DFT results

LiF (space group Fm-3m) (+1% uniaxial deformation along [001]) was studied in DFT-PBE, where its strain energy per atom equals 0.205 meV/atom and its stress along the uniaxial loading direction (positive for tension) equals 0.792 GPa.
Within PET-MAD-S 1.6 (machine-learned potential), MgGeN2 (space group R3m) (under biaxial strain of -1.5% in the (0001) plane) is found to have a strain energy per atom of 5.647 meV/atom and an average of the two in-plane principal stresses (tension taken as positive) of -5.274 GPa.
Within GFN1-xTB (tight binding), BeTe (space group F-43m) (+3.6% (110) biaxial strain, out-of-plane dimension fixed) is found to have a strain energy per atom of 35.59 meV/atom and an average of the two in-plane principal stresses (tension taken as positive) of 6.862 GPa.
Within DFT-r2SCAN, γ-AlTi (space group P4/mmm) (+3% (001) biaxial strain, out-of-plane dimension fixed) (remark: doubtful) is found to have a strain energy per atom of 23.70 meV/atom.
β-MoB2 (under biaxial strain of +1.5% in the (0001) plane) was studied in PET-OMat-S (machine-learned potential), where its strain energy per atom equals 7.687 meV/atom and its average of the two in-plane principal stresses (tension taken as positive) equals 8.592 GPa.
Within PET-OMAD-S (machine-learned potential), Mo (space group Im-3m) (+3% shear, axes [110] and [001]) is found to have a strain energy per atom of 3.329 meV/atom and a shearing stress of 2.306 GPa.
cubic CdS (space group F-43m) (under biaxial strain of +2.4% in the (001) plane) was studied in PET-OMAD-S (machine-learned potential), where its strain energy per atom equals 3.825 meV/atom and its average of the two in-plane principal stresses (tension taken as positive) equals 1.053 GPa.
Within PET-MAD-S 1.6 (machine-learned potential), fluorite-type LuH2 (+2.25% (001) biaxial strain, out-of-plane dimension fixed) is found to have a strain energy per atom of 7.294 meV/atom and an average of the two in-plane principal stresses (tension taken as positive) of 4.864 GPa.
Within SevenNet-l3i5 (machine-learned potential), alpha-GeTe (space group R3m) (-3% uniaxial strain along [1-100], other dimensions held) is found to have a strain energy per atom of 5.949 meV/atom and a stress along the uniaxial loading direction (positive for tension) of -2.308 GPa.
Within MS2, cubic Rb2Se (under biaxial strain of -0.75% in the (001) plane) is found to have a strain energy per atom of 0.713 meV/atom and an average of the two in-plane principal stresses (tension taken as positive) of -0.221 GPa.
zinc-blende ZnS (space group F-43m) (+4.5% shear strain between [001] and [110]) was studied in RPBE+D3, where its strain energy per atom equals 5.504 meV/atom and its shearing stress equals 2.010 GPa.
L12 Pt3In (space group Pm-3m) (-0.5% biaxial strain in the (001) plane) was studied in MACE-MPA-0 (machine-learned potential), where its strain energy per atom equals 0.503 meV/atom and its average of the two in-plane principal stresses (tension taken as positive) equals -0.975 GPa.
Within Tersoff (force field), diamond-cubic Ge (space group Fd-3m) (-1.5% biaxial strain in the (001) plane) is found to have a strain energy per atom of 5.041 meV/atom and an average of the two in-plane principal stresses (tension taken as positive) of -2.422 GPa.
Within GFN1-xTB (tight binding), hexagonal InN (under biaxial strain of -1.2% in the (0001) plane) is found to have a strain energy per atom of 2.096 meV/atom and an average of the two in-plane principal stresses (tension taken as positive) of -1.633 GPa.
fcc Pd (under biaxial strain of +0.75% in the (001) plane) was studied in PET-OMat-S (machine-learned potential), where its strain energy per atom equals 0.414 meV/atom and its average of the two in-plane principal stresses (tension taken as positive) equals 0.561 GPa.
α-Ti (space group P6_3/mmc) (under biaxial strain of -3.6% in the (0001) plane) was studied in GFN1-xTB (tight binding), where its strain energy per atom equals 42.46 meV/atom and its average of the two in-plane principal stresses (tension taken as positive) equals -11.30 GPa.